Simulation summary

AMSET (on r²SCAN's bands) run on GaAl4Sb5 (Imm2) finished: electron mobility μn in the solar cell = 893.4 cm² V⁻¹ s⁻¹, hole mobility μp in the solar cell = 624.5 cm² V⁻¹ s⁻¹
r²SCAN+rVV10 run on Ba₂CdAs₂ (Cmc2₁) finished: heat of formation = -1.16 eV atom⁻¹